Simulation summary

Crystal & System & Theory & Remark & Result \\
\hline
clean Pt(111) surface & reaction HfCp(NMe2)3 → Hf(C5H5)(NMe2)2* + NMe2* (HfCp(NMe2)3 = (cyclopentadienyl)tris(dimethylamido)hafnium), A = 1.07 nm² per cell & RPBE//r²SCAN+rVV10 & r2SCAN+rVV10 missed its lab check on barriers; crowded by its periodic images; its electronic state is in doubt; other bonds change too; the saddle covers only part of the step; the saddle may be that of another motion & barrier height measured from the adsorbed state 0.25 eV; E$_{TS}$ − E(separated reactants) 1.15 eV \\
amorphous Ta$_2$O$_5$ with 4.7 OH per 100 Å² of surface & reaction O-H* + Ru(cymene)(chd) → O-Ru(chd)(cymene·H)* (Ru(cymene)(chd) = (1,3-cyclohexadiene)(p-cymene)ruthenium), A = 1.27 nm² per cell & HSE06-D3(BJ)//r²SCAN+rVV10 & r2SCAN+rVV10 missed its lab check on barriers; a lower path may exist; one patch of a glass that a learned potential made; the slab has a lower form & barrier height measured from the adsorbed state 1.71 eV; E$_{TS}$ − E(separated reactants) -0.01 eV \\
clean NiAl(110) & reaction Hf(OtBu)4 → Hf(OtBu)3* + OtBu* (Hf(OtBu)4 = tetrakis(tert-butoxo)hafnium), A = 0.92 nm² per cell & rev-vdW-DF2//r²SCAN+rVV10 & r2SCAN+rVV10 missed its lab check on barriers; crowded by its periodic images; the saddle may be that of another motion & barrier height measured from the adsorbed state 1.18 eV; E$_{TS}$ − E(separated reactants) -0.40 eV \\
clean Rh(111) surface & reaction RuO4 → RuO3* + O*, A = 0.99 nm² per cell & optB88-vdW//r²SCAN+rVV10 & r2SCAN+rVV10 missed its lab check on barriers; a bond of the adsorbed molecule is much longer than in the gas; a higher saddle may lie on the way; a lower path may exist; its electronic state is in doubt; r2SCAN+rVV10's magnetism here may be an artefact & barrier height measured from the adsorbed state 0.02 eV \\